Compound  Space group  Theory  ΔHf [eV atom⁻¹]
LiTiCoGe  F-43m  r2SCAN+rVV10  -0.52
Ga1 I2 Si1 Y2  P3m1  r²SCAN  -1.18